Calculated properties

SiO2 in P41212, α-cristobalite structure, in shear on (011) along [100], other stresses relaxed
functional: DFT-r2SCAN
remark: not checked against measurements; approximate; only a few wavevectors were tested
true stress at the onset of the first instability (elastic): 17.2 GPa
engineering shear strain at which the crystal first becomes unstable: 47.8 %

NbSi2 in P6_222, hexagonal, C40 structure, uniaxial tension along [0001], all other stress components relaxed
functional: DFT-r2SCAN
remark: not checked against measurements; approximate; only a few wavevectors were tested
Cauchy stress at the first lattice instability (soft-phonon type): 34.8 GPa
tensile engineering strain at first instability: 15.1 %

NiAl in Pm-3m, cubic, under uniaxial strain perpendicular to (110), in-plane lattice parameters fixed
functional: DFT-r2SCAN
remark: not checked against measurements; approximate; only a few wavevectors were tested
Cauchy stress at the first lattice instability (soft-phonon type): 24.8 GPa
tensile engineering strain at first instability: 11.5 %

NiSi in Pnma, orthorhombic, MnP-type structure with b < a < c, equitriaxial tensile stress
functional: DFT-r2SCAN
remark: not checked against measurements; approximate; only a few wavevectors were tested
true stress at the onset of the first instability (elastic): 23.5 GPa
average nominal linear strain at the onset of instability: 7.9 %

CoAl in Pm-3m, cubic, relaxed [100] tensile loading at a fixed hydrostatic pressure of 4 GPa, with the pressurized crystal as the stress and strain reference
functional: DFT-r2SCAN
remark: not checked against measurements; run without spin, though a magnetic state lies lower at the highest stress; approximate; only a few wavevectors were tested
Cauchy stress at the first lattice instability (soft-phonon type): 26.2 GPa
tensile engineering strain at first instability: 27.1 %

CoSi2 in Fm-3m, cubic, cubic fluorite, shear plane (111), shear direction [1-10], all other σij = 0
functional: DFT-r2SCAN
remark: not checked against measurements; approximate; only a few wavevectors were tested
Cauchy stress at the first lattice instability (soft-phonon type): 6.10 GPa
engineering shear strain at which the crystal first becomes unstable: 10.9 %

PtAl2 in Fm-3m, cubic, CaF2 prototype, tensile axis ∥ [211], all other σij = 0
functional: DFT-r2SCAN
remark: not checked against measurements; approximate; only a few wavevectors were tested
Cauchy stress at the first lattice instability (soft-phonon type): 7.43 GPa
tensile engineering strain at first instability: 7.1 %